Simulation summary

FeMoF6 (space group P2/c, no. 13) was studied in r2SCAN+U, where its mass per unit volume equals 2.89 g cm⁻³ and its energy relative to competing phases equals 33 meV/atom.
SrCa2In2N4 (space group P21/m) was studied in r2SCAN, where its mass per unit volume equals 4.91 g cm⁻³, its energy relative to competing phases equals 67 meV/atom, its cohesive energy of the solid equals 3.98 eV atom⁻¹ and its Fermi-level density of states equals 0.03 per eV per atom.